Compound & Symmetry & Theory & Heat of formation [eV atom⁻¹] \\
\hline
Y5AsSe4 & Immm, #71 & r2SCAN+rVV10 & -2.03 \\